At the LAK on r2SCAN geometries level, an O atom (bonded to 1 In, 1 Ga and 1 Zn at 1.84 to 2.17 Å) in non-crystalline InGaZnO4 formed by cooling at 270 kelvin per picosecond (pristine structure from quench run 2) (remark: such values missed their lab check; a learned potential made the glass) shows a ¹⁷O quadrupole coupling constant (C_Q) of 5.43 MHz.
At the r2SCAN+rVV10 level, a surface O atom (bonded to Si, and to Al of the adsorbate; 0.3 Å below the adsorbate-free surface's top heavy atom) beside the adsorbed product of the step O-H* + AlCl3 → O-AlCl2* + HCl on amorphous SiO2 surface at a coverage of 4.1 OH per nm² (adsorbed at an areal density of 0.69/nm²) (remark: one small patch, and a learned potential made the glass; the surface is metastable, as it has a lower form; the product may have lower forms) shows a bonded O–Si distance of 1.59 angstrom and a length of the O-Al bond to the adsorbed species of 1.72 angstrom.
According to PBEsol, manganese at the coincidence-lattice interface between Cu(111) and the C-terminated (-1-1-1) face of cubic 3C-SiC (0.72 nm² of interface per solute atom, surface cell ratio 13:9, relative rotation 13.9°, residual SiC strain -1.4% / -1.4%) (remark: not checked against measurements; an idealized interface, with no sites tried inside the SiC) has an E_seg,min (from a bulk Cu substitutional site, negative if bound) of -0.68 eV.
According to transition-state theory on r2SCAN+rVV10, tetraisopropoxohafnium adsorbed on amorphous Si3N4 with 4.3×10¹⁴ cm⁻² NH2 and 4.3×10¹⁴ cm⁻² NH (A = 2.33 nm² per cell) (remark: not checked against measurements; one patch of a glass that a learned potential made; the slab has a lower form) has an Arrhenius Ea for molecular desorption at 250 °C of 1.98 eV, a log10 of the attempt frequency for molecular desorption in s⁻¹ at 250 °C of 23.4, a log10(k_des/s⁻¹) for molecular desorption at 150 °C of -0.1, a log10(k_des/s⁻¹) for molecular desorption at 250 °C of 4.4, a log10(k_des/s⁻¹) for molecular desorption at 350 °C of 7.4 and a log10(k_des/s⁻¹) for molecular desorption at 450 °C of 9.6.
At the ωB97M-V//ωB97X-D3(BJ) level, the gas-phase dissociation SO3⁻ → SO2⁻ + O (remark: not checked against measurements) shows an energy change on dissociation at 0 K of 4.47 eV.
According to CCSD(T)//ωB97X-D3(BJ), gaseous SiF3Br (name: bromotrifluorosilane) has a vertical ionization energy of 12.14 eV and an IE_ad of 11.55 eV.
At the transition-state theory on optB88-vdW//r2SCAN+rVV10 level, the reaction Hf(NMe2)4 → C8H23HfN4* + H* (by C-H scission; Hf(NMe2)4 = tetrakis(dimethylamido)hafnium) at a full inhibitor layer of hexafluoroacetylacetone (enol) (bound by Hhfac → C5HO2F6* + ½ H2; 2.0 per nm²), less one molecule per cell, on pristine W(110) (supercell area 1.48 nm², p_gas = 10 Pa) (remark: not checked against measurements; with estimated vibrations) shows an Ea(from adsorbed state, 250 °C) in the Arrhenius rate law of 0.70 eV, a log10 k_fwd (k_fwd in s⁻¹, adsorbed reactant) at 250 °C of 6.3, a log10 of the reverse rate constant in s⁻¹ at 250 °C of -3.4 and a log10 of the fraction of impinging molecules that react at 250 °C of -2.5.
According to HSE06 on r2SCAN+rVV10 geometries, a free-standing (100) film of 6 cation layers cut from polar orthorhombic (Pca21) Hf0.5Zr0.5O2 (polar axis c, Hf and Zr in alternate planes, with 1 × (O replaced by 2 Cl) on each face per 26 Å² cell) (remark: this method missed its lab check; the k-mesh can miss a band edge) has a bulk-based ionization potential (IP) of the positive polar face of 9.78 eV and an ionization energy from the bulk VBM at the negative polar surface of 10.11 eV.
At the r2SCAN+rVV10 level, a slab model of the monoclinic ZrO2 (011) surface (P21/c, free-standing, 8 cation layers) (3 substitutional (NH)_O per 38 Å² of each surface) (remark: not checked against measurements; sensitive to the arrangement of H; the k-mesh can miss a band edge) shows a mean electron affinity χ of the two faces, referenced to the bulk conduction band minimum of 1.51 eV.
According to CCSD(T)//PBE0-D3(BJ), the gas-phase reaction GeH3(tBu) → GeH2 + isobutane (remark: not checked against measurements) has a ΔH_298K for the reaction of 133.0 kJ/mol.
At the r2SCAN+rVV10 level, a surface Mo atom (bonded to 10 Mo, and to O of the adsorbate; 0.1 Å above the adsorbate-free surface's top heavy atom; one of 2 alike) beside intact adsorbed MeSO3H on bare Mo(110) surface (adsorbed at an areal density of 0.89/nm²) (remark: at best metastable, as a reacted form is lower) shows a Mo-Mo bond length (min) of 2.70 angstrom, a Mo-Mo bond length (max) of 3.16 angstrom and a length of the Mo-O bond to the adsorbed species of 2.32 angstrom.
At the r2SCAN+rVV10 level, Ru on Rh(100) in pseudomorphic registry (remark: this method missed its lab check on wetting) shows an incremental formation energy per atom of layer 1 vs. unstrained bulk metal (negative values indicate wetting) of 0.48 eV, an incremental formation energy per atom of layer 2 vs. unstrained bulk metal of -0.01 eV, an incremental formation energy per atom of layer 3 vs. unstrained bulk metal of 0.17 eV, a difference in surface energy between the 1 ML-covered and clean substrate, film atoms referenced to the bulk metal of 1.06 J m⁻², an adsorption energy per atom of the first monolayer, free-atom reference (positive = exothermic) of 6.19 eV and a burial energy per atom of the first monolayer, below the substrate's top layer of -0.51 eV.
At the rev-vdW-DF2 level, one Zn atom filling a single Nb vacancy 4.1 Å beneath the Si-terminated (10-12) facet of NbSi2 shows a Zn height above the topmost atoms of the clean surface of -4.09 angstrom, a Zn displacement from the ideal lattice site of 0.07 angstrom, a closest zinc–silicon contact distance of 2.63 angstrom, a closest zinc–niobium contact distance of 3.07 angstrom, a QTAIM charge of Zn of 0.24 e and a largest shift in a host atom's position of 0.16 angstrom.
At the transition-state theory on optB88-vdW//r2SCAN+rVV10 level, the reaction HfCp(OMe)3 → C8H13HfO3* + H* (by C-H scission; HfCp(OMe)3 = (cyclopentadienyl)trimethoxohafnium) at a full inhibitor layer of butanethiol (bound by BuSH → C4H9S* + ½ H2; 5.7 per nm²), less one molecule per cell, on bare Ru(0001) (1.57 nm² cell, gas at 10 Pa) (remark: not checked against measurements; an unconfirmed saddle; assumes that the H is carried off; with estimated vibrations) shows a base-10 logarithm of the per-site net rate in s⁻¹ at 150 °C, assuming no competing reactions of -12.8, a base-10 logarithm of the per-site net rate in s⁻¹ at 250 °C, assuming no competing reactions of -11.5 and a base-10 logarithm of the per-site net rate in s⁻¹ at 350 °C, assuming no competing reactions of -10.6.
According to r²SCAN, titanium ruthenium silicide (TiRuSi) (Pnma) (r2SCAN-relaxed structure, b < a < c) has a ρ₀λ product along a (constant mean free path approximation) of 80.8 ×10⁻¹⁶ Ω m², a ρ₀λ product along b (constant mean free path approximation) of 53.6 ×10⁻¹⁶ Ω m², a ρ₀λ product along c (constant mean free path approximation) of 55.2 ×10⁻¹⁶ Ω m² and a ρλ product (constant mean free path, from the direction-averaged conductivity) of 61.0 ×10⁻¹⁶ Ω m².
According to transition-state theory with Eckart tunneling on ωB97M-V//ωB97X-D3(BJ), the gas-phase reaction NH3 + cyclo[CH2SiH2CH2SiH2] → CH3SiH2CH2SiH2NH2 (second reactant: a molecular model of a carbosilane ring of two Si; surface modeled: a low-k organosilicate) (remark: not checked against measurements) has a decadic logarithm of the fraction of reactive collisions in the infinite-pressure limit at 100 °C of -22.8, a decadic logarithm of the fraction of reactive collisions in the infinite-pressure limit at 200 °C of -18.8, a decadic logarithm of the fraction of reactive collisions in the infinite-pressure limit at 300 °C of -16.2 and a decadic logarithm of the fraction of reactive collisions in the infinite-pressure limit at 400 °C of -14.4.
At the r2SCAN-D4//ωB97X-D3(BJ) level, the gas-phase reaction MoCl5 + cyclo[NHSiH2NHSiH2] → Mo(NHSiH2NHSiH2Cl)Cl4 (second reactant: a molecular model of a silazane ring of two Si; surface modeled: silicon nitride) (remark: not checked against measurements; a structure keeps a stray imaginary mode) shows a 298 K reaction enthalpy of -158.9 kJ/mol.
According to ωB97M-V//ωB97X-D3(BJ), gaseous Co(SiCl3)(CO)2⁻ (anion of: dicarbonyl(trichlorosilyl)cobalt) has a ground state multiplicity M of 2.
According to PBE0-D3(BJ)//ωB97X-D3(BJ), the gas-phase dissociative electron attachment e⁻ + InMe3(py) → InMe2(py)⁻ (as loosely held pieces) + CH3 (py: pyridine) (remark: not checked against measurements) has a thermodynamic threshold energy at 0 K of 1.82 eV.
At the PBE0-D3(BJ) level, gaseous BaF2 shows a Ba-F bond distance, center to ligand of 2.206 angstrom, an intrinsic atomic orbital (IAO) charge of the central Ba atom of 1.95 e and a Bader partial charge on the Ba centre of 1.65 e.
According to r²SCAN, alpha-NbPd3 (r2SCAN-relaxed structure) has a ⟨vF⟩ of 5.59 ×10⁵ m/s.
According to TASK, a single nitrogen vacancy near the interface of fully strained Al0.5Ga0.5N on (0001)-oriented GaN (1.0-Å depth in Al0.5Ga0.5N relative to interface 1, where Al0.5Ga0.5N meets the (0001) Ga-face of GaN, 1 bonds to Al and 3 to Ga) (remark: one site in one model; a metastable level in HSE06; the same calculation in HSE06 missed its lab check) has an ε(+3/+2) − E_VBM, GaN of 0.04 eV.
According to r2SCAN+rVV10//rev-vdW-DF2, the reaction Rh(acac)(cod)* → Rh(cyclo[CH2CH2CHCHCH2CHCHCH])(acac)* + H* on Rh(111) precovered with 0.6 acac per nm² (1.57 nm² cell, acac: acetylacetonate, cod: 1,5-cyclooctadiene) (remark: the same calculation in rev-vdW-DF2 missed its lab check on clean surfaces' barriers; the slab's lower magnetic state isn't used) has an intrinsic activation energy of the surface step, from the adsorbed reactant of 0.72 eV, an ETS − E(gas-phase reactant) of -2.62 eV and an ETS(covered) − ETS(clean), both relative to the gas phase of 0.04 eV.
At the harmonic transition-state theory on RPBE//rev-vdW-DF2 level, the step CH3CH2OH* + F* → CH3CH2O* + HF* on Ir(111) with a preadsorbed F coverage of 11.6 nm⁻² (in-plane cell area 1.03 nm²) (remark: only an estimate, as no saddle converged; may be too fast, as any rise to the separated fragments isn't counted) shows a log10 of the site-normalized forward rate constant in s⁻¹ at unit coverages, 200 °C of 11.1, a log10 of the site-normalized forward rate constant in s⁻¹ at unit coverages, 300 °C of 11.5 and a log10 of the site-normalized forward rate constant in s⁻¹ at unit coverages, 400 °C of 11.8.
At the r2SCAN+rVV10 level, an inhibitor layer of (dimethylamino)trimethylsilane (bound by SiMe3(NMe2) + F* → C2H6N* + SiC3H9F) on a-HfO2 surface covered with fluorine at 6.7 atoms/nm² (A = 1.19 nm² per cell) (remark: this method missed its lab check on layers' densities and losses; one patch of a glass that a learned potential made; the slab has a lower form; this layer may not form) shows a reaction energy per added molecule from 0 to 0.8 per nm² of -0.38 eV and a reaction energy per added molecule from 0.8 to 1.7 per nm² of -0.11 eV.
According to transition-state theory on optB88-vdW//r2SCAN+rVV10, tetrakis(dimethylamido)hafnium adsorbed on a full inhibitor layer of (dimethylamino)trimethylsilane (bound by SiMe3(NMe2) + H* → SiC3H9* + C2H7N; 2.7 per nm²) on a-Al2O3 with a surface OH coverage of 7.2 per nm² (A = 1.11 nm² per cell) (remark: not checked against measurements; one patch of a glass that a learned potential made; the slab has a lower form; with estimated vibrations) has an Arrhenius Ea for molecular desorption at 250 °C of 0.95 eV, a log10(k_des/s⁻¹) for molecular desorption at 150 °C of 7.8, a log10(k_des/s⁻¹) for molecular desorption at 250 °C of 10.0 and a log10(k_des/s⁻¹) for molecular desorption at 350 °C of 11.4.
At the r²SCAN level, an interstitial carbon impurity at the asymmetric Σ75 (3 -4 0)/(2 -11 10) grain boundary with 52.2° misorientation in RuAl (CsCl structure) (site 89 of 125, sorted from most to least stable with an ML potential, 0.75 solute atoms nm⁻²) (remark: not checked against measurements) shows an energy change on segregation from the most stable site in bulk RuAl (negative for binding) of 0.61 eV.
At the B2GP-PLYP-D3(BJ)//ωB97X-D3(BJ) level, the gas-phase ion-pair dissociation e⁻ + GeH2FCl → GeH2F⁺ + Cl⁻ + e⁻ (remark: not checked against measurements) shows a thermodynamic threshold energy at 0 K of 8.87 eV.
At the PBEsol level, zinc blende AlN with Sc on 33.3% of the cation sites (stress-free, one quasi-random Al32Sc16N48 cell) (remark: not checked against measurements) shows an energy difference from the wurtzite phase, E − E_wurtzite of 98.9 meV per formula unit.
At the rev-vdW-DF2//r2SCAN+rVV10 level, the reaction HF(g) → HF(surface, split or whole) on AlN(10-10), with one NH2 on each top Al and one H on each top N, after adsorbing 8.6 HF per nm² (surface area of 0.93 nm² per cell) (remark: not checked against measurements; a rebuilt layer, which a real surface needn't reach) shows a mean ΔE_rxn from zero up to this coverage of -1.67 eV and a ΔEr averaged over the coverage interval starting at 6.5 nm⁻² and ending at this coverage of -1.83 eV.
According to HSE06 on r2SCAN geometries, an O atom (bonded to 1 In, 1 Ga and 2 Zn; 3.36 Å from the defect) at an O vacancy (charge +2; the missing O was bonded to 3 In and 1 Zn; nearest metals In at 2.4 Å, In at 2.4 Å, In at 2.5 Å, Zn at 2.5 Å and Zn at 3.2 Å) in amorphous In-Ga-Zn-O (In:Ga:Zn = 4:1:1) (remark: such values missed their lab check; a learned potential made the glass) has a ¹⁷O quadrupole coupling constant (C_Q) of 2.15 MHz.
According to LDA, tetragonal (P42/nmc) ZrO2 with Ga on 6.25% of the cation sites and compensating vacancies on 1.56% of the O sites (clamped to the polar phase's (111) plane at -2% biaxial strain, in its own lowest orientation, one quasi-random Zr30Ga2O63 cell) (remark: not checked against measurements) has a direction-averaged optical permittivity of 5.47.